Q: What does PBEsol give for MnP-type platinum silicide (-1% equibiaxial strain in (001))?
A: The density of states within about 0.2 eV of the Fermi level is 0.238 states/eV per atom, the energy relative to the unstrained cell is 2.817 meV/atom and the mean in-plane stress, positive in tension is -2.950 GPa.

Q: What does rSCAN give for half-Heusler TiRuSb?
A: The density of states within about 0.2 eV of the Fermi level is 1.393 states/eV per atom and the mean Fermi velocity is 2.426 10⁵ m/s.

Task: estimate the PBE result for NbCu2 [No. 181] (pressure: 4.5 GPa).
Answer: density of states within about 0.2 eV of the Fermi level 0.652 states/eV per atom

Task: estimate the PBE result for LiIr [P-6m2] (+6.75% shear strain between [0001] and [11-20]).
Answer: density of states within about 0.2 eV of the Fermi level 0.669 states/eV per atom, energy relative to the unstrained cell 4.846 meV/atom and shear stress 1.650 GPa